DFT results

Q: What does r²SCAN+rVV10 give for rhombohedral Br12 Mn1 Tb7 [R-3]?
A: The distance to the next valence band of its spin is 0.00 eV.